Calculated properties

Compound & Symmetry & Case & Functional & Result \\
\hline
TaSnPt2S8 & P2/m & on the lattice of TaSnPt2Se8 & vdW-DF-C09 & density of states within about 0.4 eV of the Fermi energy 0.478 states/eV per atom \\
Al13Os4 & C2/m & -0.75% uniaxial strain along [100] & PBE & density of states within about 0.4 eV of the Fermi energy 0.256 states/eV per atom; strain energy 0.602 meV/atom; axial stress under uniaxial loading (tensile positive) -1.666 GPa \\